According to Boltzmann equation in the hybrid HSE06, NdVO4 in I4_1/amd (temperature: 300) has an average lattice thermal conductivity at 300 K from the Boltzmann transport equation (HSE06) of 8.58 W/m·K, a lattice contribution to the thermal conductivity at 300 K, minimized over direction (Boltzmann equation, HSE06 hybrid functional) of 7.80 W/m·K, a ratio of κL along the most conductive direction to that along the least conductive at 300 K (Boltzmann transport, HSE06) of 1.30, an average phonon linewidth-to-frequency ratio at 300 K from the Boltzmann transport equation with HSE06 of 1.80 % and a HSE06 BTE fraction of phonon thermal conductivity arising from intermode tunneling at 300 K of 4.00 %.
At the Boltzmann equation in the hybrid HSE06 level, Cd5OS4 in I-4m2 (temperature: 300) shows an average lattice thermal conductivity at 300 K from the Boltzmann transport equation (HSE06) of 7.89 W/m·K, a lattice contribution to the thermal conductivity at 300 K, minimized over direction (Boltzmann equation, HSE06 hybrid functional) of 6.20 W/m·K, a ratio of κL along the most conductive direction to that along the least conductive at 300 K (Boltzmann transport, HSE06) of 1.41, an average phonon linewidth-to-frequency ratio at 300 K from the Boltzmann transport equation with HSE06 of 1.31 % and a HSE06 BTE fraction of phonon thermal conductivity arising from intermode tunneling at 300 K of 1.74 %.
According to Boltzmann equation in the hybrid HSE06+D3, BiSbTe3 in R3m (temperature: 300) has an average lattice thermal conductivity at 300 K from the Boltzmann transport equation (HSE06) of 1.86 W/m·K, a lattice contribution to the thermal conductivity at 300 K, minimized over direction (Boltzmann equation, HSE06 hybrid functional) of 1.237 W/m·K, a ratio of κL along the most conductive direction to that along the least conductive at 300 K (Boltzmann transport, HSE06) of 1.76, an average phonon linewidth-to-frequency ratio at 300 K from the Boltzmann transport equation with HSE06 of 2.04 % and a HSE06 BTE fraction of phonon thermal conductivity arising from intermode tunneling at 300 K of 5.64 %. Experimentally, BiSbTe3 (R-3m) has a thermal conductivity of 1 W/(m K) (lattice part, p-type).
According to Boltzmann equation in the hybrid HSE06, ZnHfN2 in P3m1 (temperature: 300, grain: 2) has an average lattice thermal conductivity at 300 K from the Boltzmann transport equation (HSE06) of 10.09 W/m·K, a lattice contribution to the thermal conductivity at 300 K, minimized over direction (Boltzmann equation, HSE06 hybrid functional) of 9.11 W/m·K, a ratio of κL along the most conductive direction to that along the least conductive at 300 K (Boltzmann transport, HSE06) of 1.16, an average phonon linewidth-to-frequency ratio at 300 K from the Boltzmann transport equation with HSE06 of 2.91 %, a HSE06 BTE fraction of phonon thermal conductivity arising from intermode tunneling at 300 K of 2.04 % and a HSE06 mean phonon thermal conductivity κph from the Boltzmann transport equation at 300 K and 2 nm grain size of 1.46 W/m·K.
At the Boltzmann equation in the hybrid HSE06 level, Zn2PN3 in Cmc21 (temperature: 300) shows an average lattice thermal conductivity at 300 K from the Boltzmann transport equation (HSE06) of 29.36 W/m·K, a lattice contribution to the thermal conductivity at 300 K, minimized over direction (Boltzmann equation, HSE06 hybrid functional) of 26.46 W/m·K, a ratio of κL along the most conductive direction to that along the least conductive at 300 K (Boltzmann transport, HSE06) of 1.23, an average phonon linewidth-to-frequency ratio at 300 K from the Boltzmann transport equation with HSE06 of 1.10 % and a HSE06 BTE fraction of phonon thermal conductivity arising from intermode tunneling at 300 K of 1.00 %.
According to Boltzmann equation in the hybrid HSE06, ferroelectric LiTaO3 in R3c (temperature: 300) has an average lattice thermal conductivity at 300 K from the Boltzmann transport equation (HSE06) of 5.96 W/m·K, a lattice contribution to the thermal conductivity at 300 K, minimized over direction (Boltzmann equation, HSE06 hybrid functional) of 5.31 W/m·K, a ratio of κL along the most conductive direction to that along the least conductive at 300 K (Boltzmann transport, HSE06) of 1.37, an average phonon linewidth-to-frequency ratio at 300 K from the Boltzmann transport equation with HSE06 of 3.09 % and a HSE06 BTE fraction of phonon thermal conductivity arising from intermode tunneling at 300 K of 7.26 %. Experiment gives LiTaO3 (R3c) a thermal conductivity of 4.4 W/(m K) (298 K).
According to Boltzmann equation in the hybrid HSE06, CuIn2AsTe2 in I-4m2 (temperature: 300) has an average lattice thermal conductivity at 300 K from the Boltzmann transport equation (HSE06) of 8.04 W/m·K, a lattice contribution to the thermal conductivity at 300 K, minimized over direction (Boltzmann equation, HSE06 hybrid functional) of 5.93 W/m·K, a ratio of κL along the most conductive direction to that along the least conductive at 300 K (Boltzmann transport, HSE06) of 1.53, an average phonon linewidth-to-frequency ratio at 300 K from the Boltzmann transport equation with HSE06 of 1.36 % and a HSE06 BTE fraction of phonon thermal conductivity arising from intermode tunneling at 300 K of 0.83 %.
According to Boltzmann equation in the hybrid HSE06, CaCu(SeO3)2 in C2/c (temperature: 300) (remark: without scattering by spins) has an average lattice thermal conductivity at 300 K from the Boltzmann transport equation (HSE06) of 2.72 W/m·K, a lattice contribution to the thermal conductivity at 300 K, minimized over direction (Boltzmann equation, HSE06 hybrid functional) of 1.65 W/m·K and a ratio of κL along the most conductive direction to that along the least conductive at 300 K (Boltzmann transport, HSE06) of 2.29.
At the Boltzmann equation in the hybrid HSE06 level, LiAgAl2Se4 in I-4 (temperature: 300) shows an average lattice thermal conductivity at 300 K from the Boltzmann transport equation (HSE06) of 2.75 W/m·K, a lattice contribution to the thermal conductivity at 300 K, minimized over direction (Boltzmann equation, HSE06 hybrid functional) of 2.60 W/m·K, a ratio of κL along the most conductive direction to that along the least conductive at 300 K (Boltzmann transport, HSE06) of 1.09, an average phonon linewidth-to-frequency ratio at 300 K from the Boltzmann transport equation with HSE06 of 2.72 % and a HSE06 BTE fraction of phonon thermal conductivity arising from intermode tunneling at 300 K of 3.54 %.